| crystal | space group | system | theory | remark | E_vac − E_VBM [eV] |
|---|---|---|---|---|---|
| CuI2Br (001) | No. 11 | 10.3 Å thick | hybrid DFT (HSE06) | - | 6.16 |
| silver copper aluminum sulfide (AgCuAl2S4) | No. 121 | (100) surface, 5.3 Å thick | hybrid DFT (HSE06) | - | 6.62 |
| Pt2SSe3 | - | neutral point defect Pt_Se (site 1 of 2) in a sheet, cell size N_atoms = 24 | TM | doubtful | 5.84 |
| wolframite-type magnesium molybdate (010) | - | 11.4 Å thick | DFT (r2SCAN) | - | 7.16 |
| tin titanium oxide (SnTiO3) | No. 11 | (010) surface, 3.7 Å thick | PBEsol+U | - | 5.84 |
| avogadrite (potassium tetrafluoroborate) | No. 62 | (001) surface, 10.5 Å thick | DFT (LDA) | - | 9.01 |
| magnesium cadmium mercury telluride (MgCdHgTe3) | No. 8 | (010) surface, 9.2 Å thick | DFT (PBEsol) | - | 5.35 |
| LiYF4 | I41/a | (001) surface, 5.3 Å film | HISS | - | 11.23 |
| radium calcium arsenide (RaCa2As2) | No. 164 | (11-20) surface, 7.3 Å thick | MS0 | - | 3.57 |
| rubidium sodium cadmium oxide (RbNaCdO2) | No. 15 | (001) surface, 4.8 Å thick | DFT (LDA) | - | 3.12 |
| Ruddlesden-Popper strontium orthotitanate (100) | No. 139 | 3.9 Å thick | DFT (r2SCAN) | - | 4.33 |
| Ge3Si (110) | No. 11 | 10.1-Å-thick slab passivated with hydrogen | DFT (LDA) | - | 4.70 |
| potassium hydrosulfide (11-20) | No. 160 | 4.9 Å thick | r²SCAN+rVV10 | - | 5.22 |
| magnesium cadmium mercury telluride (MgCd2HgTe4) | - | (11-20)-oriented film, thickness ~9 Å, Se replacing the outermost Te atoms | DFT (PBEsol) | - | 5.48 |
| SnPt2O6 | C2/m | sheet, 2 layers | DFT (PBEsol) | - | 6.85 |
| BiGaO3 | Pcca | (001) surface, 9.9 Å film | vdW-DF | - | 4.57 |
| Ba2CN2Br2 (010) | No. 12 | 6.9 Å thick | DFT (LDA) | - | 4.67 |
| InSiTe3 | - | neutral point defect V_Te in a sheet, cell size N_atoms = 30 | DFT (r2SCAN) | doubtful | 5.44 |
| beryllium zinc selenide (BeZn3Se4) | No. 121 | (100) surface, 8.3 Å thick | DFT (r2SCAN) | - | 6.15 |
| SrSbS2I | P21/m | (110) surface, 8.4 Å film | hybrid DFT (HSE06) | - | 6.59 |
| LiBaP | P63/mmc | (11-20) surface, 6.7 Å film | vdW-DF3-opt2 | - | 3.29 |
| cesium silver chloride (Cs2AgCl7) | No. 139 | (010) surface, 11.3 Å thick | DFT (PBEsol) | - | 6.79 |
| Bi2OSF2 (110) | No. 26 | 10.3 Å thick | HISS+SOC | - | 7.62 |
| Al2PSb (11-20) | No. 160 | 4.1 Å thick | DFT (PBEsol) | - | 5.54 |